Computed values

LAK + Boltzmann transport run on thin melt-quenched SiC liner on CsCl-type RhAl(110), layer areal density 44 atoms/nm², average of 2 samples, 100 Å² in-plane cell (remark: the same calculation in r2SCAN missed its lab check on pure metals; a learned potential made the layer; a wider cell would probably scatter more) finished: degree of diffuse electron scattering, 1 - p (0 when purely specular) = 0.628, current-direction-averaged slope of film resistivity versus inverse thickness per surface, thick-film limit = 18.38 μΩ cm nm, thickness-normalised excess resistivity Δρ·d for one surface of a thick film, current in the [001] direction = 23.22 μΩ cm nm, thickness-normalised excess resistivity Δρ·d for one surface of a thick film, current in the [11̄0] direction = 13.62 μΩ cm nm
rev-vdW-DF2 run on H₂ on Si-precovered Mo(321) (16.2 Si/nm²), simulation cell of 1.11 nm² in the surface plane finished: H–H bond length in the adsorbate = 0.75 Å
r²SCAN with HSE06 band edges run on HfZrO4 (Cmmm), Ta on Hf's site, with the pure elements as reservoirs (remark: not checked against measurements) finished: defect formation energy at mid-gap = 1.40 eV, q minimizing the formation energy E_f(q) at E_F = E_g/2 above the VBM = 1 e
ωB97M-V//ωB97X-D3(BJ) run on gas-phase electron-impact dissociative ionization e + HfI₂ → HfI⁺ + I + 2e (remark: not checked against measurements; includes a large, rough spin-orbit shift; spin-contaminated) finished: reaction threshold energy from thermochemistry at 0 K = 10.57 eV
LAK on r²SCAN geometries run on amorphous In-Ga-Zn-O (In:Ga:Zn = 2:1:2), Zn atom (bonded to 4 O; 2.98 Å from the defect) at interstitial H (charge -1; as H on metal; nearest metals Ga at 1.7 Å, Ga at 1.8 Å, In at 2.7 Å, Zn at 3.0 Å and Ga at 3.3 Å) (remark: such values missed their lab check; a learned potential made the glass; usually not the lowest form at this charge) finished: ⁶⁷Zn quadrupole coupling constant (C_Q) = -30.3 MHz
rev-vdW-DF2 run on the reaction Ru(acac)(CO)2* → Ru(acac)(CO)* + CO* on Ru(10-11), acac: acetylacetonate (remark: this method missed its lab check; only an estimate, as no saddle converged) finished: activation barrier relative to the adsorbed reactant = 0.05 eV
HSE run on Ga1 In1 O4 Zn1 (No. 10), Os substituting for Ga (Os_Ga), Ga and Zn ordered in rows, charge +3, spin 1, about Cs symmetry, nucleus: O with 1 Os at 1.80 Å, 1 Ga at 2.10 Å and 1 Zn at 2.19 Å, 1.8 Å from the atom with the most spin, mean of 2 alike finished: ¹⁷O isotropic hyperfine coupling constant = -7.52 MHz, ¹⁷O dipolar hyperfine coupling T (A∥ = a_iso + 2T) = -14.0 MHz, ¹⁷O NQCC = 6.44 MHz, η_Q = 0.65, integrated spin magnetization in the atom's Voronoi volume = 0.149 electrons, spin-up minus spin-down s occupation in the atom's PAW sphere = 0.002 electrons
r²SCAN+rVV10 run on adsorbate-free Rh(111), Si atom (in C2H6ClSi; bonded to 2 C and Cl, and to Rh of the surface) of reacted SiMe2Cl2 (split into C2H6ClSi (on Rh) and Cl (on Rh)), at a coverage of 1.01/nm² (remark: other products may be lower) finished: shortest Si–C bond length = 1.87 Å, longest Si-C bond distance = 1.88 Å, bonded Si–Cl distance = 2.22 Å, bond length between adsorbate Si and surface Rh = 2.28 Å, height z (z = 0 at the top heavy atom of the adsorbate-free surface) = 2.3 Å
r²SCAN run on amorphous In-Ga-Zn oxide (In:Ga:Zn = 2:3:1), Ga atom (bonded to 4 O; 3.56 Å from the defect) at an O vacancy (charge +2; the missing O was bonded to 1 In and 2 Ga; nearest metals In at 2.1 Å, Ga at 2.3 Å, Ga at 2.5 Å, Ga at 2.6 Å and Ga at 3.5 Å) (remark: not checked against measurements; a learned potential made the glass; without the cell's charged background, about 0.2 eV higher per unit of positive charge; with the core hole its sign may differ) finished: Ga 1s XPS binding energy shift (initial-state approximation) referenced to the mean of all Ga sites in the defect-free film = 0.23 eV, initial-state contribution to the Ga 1s binding energy shift, referenced to the same atom with no defect present = 0.22 eV
ωB97M-V//ωB97X-D3(BJ) run on gaseous Ti(OMe)3(SMe), name: (methanethiolato)trimethoxotitanium finished: S 3p character of the orbital vacated on vertical ionization = 82 %, O 2p character of the orbital vacated on vertical ionization = 6 %, H 1s character of the orbital vacated on vertical ionization = 5 %, Ti 3d character of the orbital vacated on vertical ionization = 5 %, RMS radius of the vertically ionized orbital = 1.6 Å
ωB97M-V/C-PCM//B3LYP-D4 with no outer waters run on [FeCl₅(H₂O)]²⁻(aq) + Cl⁻(aq) ⇌ [FeCl₆]³⁻(aq) + H₂O (remark: the same calculation in ωB97M-V/SMD missed its lab check) finished: log K for binding at 25 °C = -2.6
HSE06 on r²SCAN geometries run on amorphous In-Ga-Zn oxide (In:Ga:Zn = 1:1:2), In atom (with a share of the trapped electrons; neighbours O at 2.20, 2.24, 2.27 and 2.33 Å; nearest metal Zn at 2.77 Å; 1.72 Å from the defect) at an O vacancy (charge 0; the missing O was bonded to 2 In and 2 Zn; nearest metals Zn at 1.7 Å, In at 1.7 Å, In at 2.3 Å, Zn at 3.0 Å and Ga at 3.5 Å) (remark: such values missed their lab check, which had only other elements; a learned potential made the glass; the structure isn't a minimum in HSE06; the sign means little, as η is near 1) finished: ¹¹⁵In quadrupolar coupling constant C_Q = 211 MHz, asymmetry parameter η of the electric field gradient tensor = 0.86